With GGA-PBE, we obtain for BaSnF6 [R-3] a theoretical band gap of 4.99 eV.

With r2SCAN+rVV10, we obtain for triclinic MnNbO6Pb2 [P1] a formation energy of -2.11 eV/atom.

Calculations on Na2AuBi [Cmme] with r2SCAN+rVV10 yield a shear modulus of 12 GPa and a Young's modulus of 31 GPa.

With an estimate of Eu²⁺'s light (r2SCAN+U ΔSCF and a learned potential's force constants), we obtain for monoclinic BaLa2O4 [Cc] an estimated Stokes shift of Eu²⁺ of 0.71 eV and an estimated width of Eu²⁺'s emission band at 300 K of 344 meV.